{"compound": "LaOBr2", "space_group": "C2/m", "method": "an independent-particle absorption spectrum (r2SCAN+rVV10, shifted to HSE06's gap)", "birefringence at 589 nm": 0.704, "refractive index at 589 nm": 2.22, "calculated height of the onset of absorption above the band gap [eV]": 0.14}
{"compound": "LiAl(TeO3)2", "space_group": "P3m1", "method": "r2SCAN", "electronic permittivity by r2SCAN": 3.54}